First-principles data

| Crystal | Symmetry | Method | Remark | Total energy with respect to the R3m structure [meV/atom] |
|---|---|---|---|---|
| 3C-SiC | F-43m | LDA | doubtful: it includes the strain energy of another functional's geometry | -594.9 |